clean (111) surface of copper, surface Cu atom (bonded to 9 Cu, and to W of the adsorbate; 0.2 Å below the adsorbate-free surface's top heavy atom) beside intact adsorbed WCl5, surface concentration Γ = 1.14 nm⁻² | r2SCAN on r2SCAN+rVV10 geometries (remark: may be in another magnetic state) | Bader charge of Cu (ground state): -0.14 e | Bader charge of Cu (with the core hole, counting its charge): 0.37 e